DFT results

Q: What does r2SCAN+rVV10 and r2SCAN give for SrLaAgSe2S [Cmcm]?
A: The polaronic hole mass is 1.6 m_0.

Q: What does HSE06 give for F on O's site in La3CoWO6S3 [P63/m] (remark: further charges may be stable)?
A: The (0/+) defect level above the top of the valence band is 1.14 eV and the (0/+) defect level below the bottom of the conduction band is 0.83 eV.